First-principles data

Compound  Space group  Case  Theory  Result  experimental value
ScNi4B  P6/mmm  -  r2SCAN  density 7.03 g/cm³; energy above competing phases 12 meV/atom; cohesive energy 5.25 eV/atom; states at Fermi level 0.42 per eV per atom  -
LiEuF3  Pm-3m  -  r2SCAN  volume 11.1 Å³ per atom  -
orthorhombic HfTa₂O₇  Aem2  -  PBE  density 10.40 g/cm³; energy above competing phases 148 meV/atom; cohesive energy 7.33 eV/atom  -
SrBiSb  P21/m  -  r2SCAN  volume 33.8 Å³ per atom  -
RbVWBr6  P3m1  element: W  r2SCAN+U+V  mean U by linear response in r2SCAN 2.39 eV; mean V to the ligands by linear response in r2SCAN -0.12 eV  -
cubic LuHfReNi  F-43m  -  r2SCAN  volume 17.4 Å³ per atom  -
orthorhombic KTiF₅  Imma  -  PBEsol  formation energy -3.32 eV per atom  -
LaNiIrAs2  P4/nmm  -  r2SCAN  volume 18.1 Å³ per atom  -
LuRhSe3  Pnma  -  r2SCAN  bulk modulus 87 GPa  -
monoclinic CoNi₂B₂  C2/m  -  r2SCAN  net magnetic moment 0.00 μB per atom  -
cubic Cs₂TlYF₆  Fm-3m  -  r2SCAN  formation energy -3.34 eV per atom  -
stannite Cu₂HgSiTe₄  -  -  HSEsol  calculated least direct gap 0.90 eV; density 6.61 g/cm³; energy above competing phases -20 meV/atom  density = 6.551 g/cm³ (stannite, 300 K, X-ray)
FeMoCl6  R-3  -  r2SCAN+U+rVV10  density 3.50 g/cm³  -
triclinic As₂TeSe₂  P1  -  r2SCAN+D4  density 4.75 g/cm³; energy above competing phases 49 meV/atom  -
monoclinic La₂CeO₅  P2₁/m  -  a learned potential, on a structure that the potential relaxed and DFT didn't  volume by a learned potential, on a structure that it relaxed and DFT didn't 15.59 Å³ per atom; formation energy by a learned potential, on a structure that it relaxed and DFT didn't -3.767 eV per atom; energy above rivals by a learned potential, on a structure that it relaxed and DFT didn't 8 meV per atom  -
tetragonal barium nickel tungstate (Ba₂NiWO₆)  I4/mmm  no spin  r2SCAN+U  density 7.52 g/cm³  -
monoclinic FeMo₂O₇  P2₁/c  -  r2SCAN+U  net magnetic moment 0.00 μB per atom  -
rhombohedral germanium monoxide (GeO)  R3m  -  r2SCAN  electronic permittivity by r2SCAN 6.22  -
BaPdF4  I4/mcm  -  r2SCAN+rVV10  net magnetic moment 0.00 μB per atom  -
tetragonal Ba₃SeCl₄  I4/mcm  -  PBE  net magnetic moment 0.00 μB per atom  -
tetragonal ZrSiO  P4/nmm  -  PBE  volume 13.4 Å³ per atom  -
tetragonal Rb₂CrF₄  P4/mmm  -  HSE06  largest atomic moment 2.90 μB; magnetisation 0.00 T; lead of parallel spins over the best other order -75 meV per magnetic atom  -
tetragonal KNi₂Te₂  I4/mmm  -  LDA  formation energy -0.41 eV per atom  -
orthorhombic sodium germanate (Na₂GeO₃)  Cmc2₁  -  HSE06  formation energy -1.83 eV per atom  -